Simulation summary

Crystal	Space group	Case	Functional	Remark	Maximum site-projected spin moment [Bohr magnetons]
C3N	Cmmm	point defect C_N (q = 0), supercell size: 32 atoms	sX-LDA	doubtful: differences from other cells or methods may come from unequal k-meshes, smearings or other settings	0.000
(11-20)-oriented CsScMnBr6 surface	P312	d_slab = 3.4 Å	r2SCAN+rVV10	-	4.463
Na4H12N8C8O11F	Cm	-	PBEsol	-	0.297
La2MoO5	I4/m	point defect Nb_Mo, 1 in every 4 substituted	r2SCAN	-	0.370